With r²SCAN on r²SCAN+rVV10 geometries, we obtain for one HF molecule in OSG network (SiCOH) of composition Si$_{27}$C$_{18}$O$_{45}$H$_{54}$ with 1.5 silicon atoms per CH3 group (remark: not checked against measurements; the glass is a bond-switching model) a dissolution energy at the most favourable site (referenced to the free gas, negative for binding, 5-cell median) of -0.45 eV.
Calculations on one CO molecule in amorphous SiO2 of low density with r²SCAN on r²SCAN+rVV10 geometries (remark: not checked against measurements; the glass is a bond-switching model) yield a dissolution energy at the most favourable site (referenced to the free gas, negative for binding, 5-cell median) of -0.12 eV.